Simulation summary

CoSi in P213, No. 198, F at an interstitial site, ground-state configuration, F adjacent to 2 Si and 2 Co, for HF reacting to give dissolved F and free H2 by r2SCAN meta-GGA (remark: not checked against measurements) => energy of solution ΔE_sol (ZPE not included) 5.69 eV, zero-point-corrected energy of solution ΔE_sol 5.65 eV